1. tetragonal HgZnSTe (space group P-4m2, no. 115): SevenNet-0 (machine-learned potential) Hill-averaged shear modulus GH 10.24 GPa, polycrystalline Young's modulus (Hill) 28.55 GPa, second-order elastic constant C11 64.21 GPa, second-order elastic constant C12 29.93 GPa, second-order elastic constant C13 38.82 GPa, second-order elastic constant C33 57.57 GPa
2. MgScNO (space group P4/mmm): SevenNet-l3i5 (machine-learned potential) Hill-averaged shear modulus GH 114.2 GPa, polycrystalline Young's modulus (Hill) 278.8 GPa, second-order elastic constant C11 321.1 GPa, second-order elastic constant C12 88.32 GPa, second-order elastic constant C13 90.02 GPa, second-order elastic constant C33 318.2 GPa